crystal	space group	theory	remark	highest phonon wavenumber at q = 0 (without LO–TO splitting) [cm-1]
HgMgTe2	Pmn21, #31	DFT-HSE06	without LO-TO splitting	231